{"compound": "Au₂Ag₇", "space_group": "P3̄1m, #162", "method": "MS-B86bl", "average volume per atom [Å3/atom]": 17}
{"compound": "Ga₂AsSb(010) surface", "space_group": "Pmn2₁, #31", "system": "16.7 Å slab", "method": "r2SCAN meta-GGA", "conduction band minimum below the vacuum level [eV]": 4.2}
{"compound": "Ge₂Si₅C", "space_group": "P3m1, #156", "system": "Ga atom occupying a Si lattice site (Ga(Si)) (site 3 of 5), 5% Ga doping", "method": "DFT (PBEsol)", "DOS within ~0.4 eV of EF [states/eV per atom]": 0.119}
{"compound": "Fe(0001) surface", "space_group": "R3̄m, #166", "system": "13.5 Å slab", "method": "r2SCAN meta-GGA", "DOS within ~0.2 eV of EF [states/eV per atom]": 1.372}
{"compound": "Ta₅Nb₂C₇", "space_group": "R3̄m, #166", "method": "HSE06 hybrid DFT", "DOS within ~0.4 eV of EF [states/eV per atom]": 0.276}
{"compound": "MgZr₃N", "space_group": "Cmcm, #63", "method": "HSE06 hybrid DFT", "DOS within ~0.4 eV of EF [states/eV per atom]": 0.449}
{"compound": "RbAuSeS₂(100) surface", "space_group": "C2/c, #15", "system": "12.1 Å slab", "method": "DFT (PBEsol)", "remark": "doubtful: the cells may differ in a second way, such as a distortion that only some of them made, so their differences needn't come from the stated change", "ionization potential [eV]": 4.8}
{"compound": "SrNiGe3", "space_group": "I4mm", "system": "(100) surface, 4.3 Å film", "method": "r2SCAN+rVV10", "calculated energy gap [eV]": 0.0}